Simulation summary

compound; case; theory; remark; defect level (0/-1) above E_V of 4H-SiC [eV]
O_i near the SiO2/4H-SiC interface on the polar c-plane faces; interface 1, SiO2 against the Si face ((0001)) of 4H-SiC, 7.2 Å into the 4H-SiC, bonded to 1 C and 2 Si when charged +2, to 4 Si when charged -2; HISS; "one site in one model; one charge is only metastable; the same calculation in HSE06 missed its lab check"; 4.65